Calculated properties

BiSb$_3$Se$_2$Te$_4$ (space group Cm), neutral Se antisite on the Sb site (Se$_\text{Sb}$) (site 3 of 3), pure-element reservoirs, 30-atom supercell; PET-OMat-S (machine-learned potential) (remark: doubtful: it includes the strain energy of another functional's geometry); defect formation energy: 1.18 eV
SiH (space group P-3m1), sheet, 5 layers; r2SCAN+D3(BJ) (remark: doubtful); average interlayer spacing: 4.931 Å
CuPt-ordered Ga$_{0.5}$In$_{0.5}$As, (11-20) surface, film thickness 8.3 Å; MACE-MPA-0 (machine-learned potential); specific surface energy: 0.45 J m⁻²
Si7C (space group P-43m), neutral C vacancy, 32-atom cell; r2SCAN; near-Fermi-level density of states (DOS, window half-width ≈ 0.4 eV): 0.231 states/eV per atom
ScPdZn (space group Cmcm), (100) surface, 6.4 Å film; r2SCAN; workfunction: 3.92 eV
Sb, (0001)-cut slab, ≈7-Å-thick layer; revPBE; electron affinity χ: 3.81 eV
NbMo$_2$ (space group P-3m1), (0001) surface, film thickness 11.2 Å; PBE; workfunction: 3.91 eV
CoFe (space group R-3m), (11-20) surface, 6.3 Å film; PBE; magnetic moment: 2.19 μB per atom
LaTiAl$_4$ (space group P6/mmm), (11-20) surface, film thickness 4.5 Å; PBE (remark: doubtful); near-Fermi-level density of states (DOS, window half-width ≈ 0.2 eV): 0.745 states/eV per atom
SiGe5N8 (space group Pm), neutral N vacancy (site 1 of 8), 28-atom cell, from the pure elements; r2SCAN; defect formation energy: 3.90 eV
ordered ZnGa$_{0.5}$Al$_{1.5}$O$_4$ (space group R-3m); SevenNet-0 (machine-learned potential); single-crystal elastic constant C44: 70.29 GPa
Hf$_4$C$_3$N (space group Pm-3m), neutral vacancy on the Hf sublattice (V$_\text{Hf}$) (next to 6 C), 32-atom supercell; revTPSS; near-Fermi-level density of states (DOS, window half-width ≈ 0.4 eV): 0.244 states/eV per atom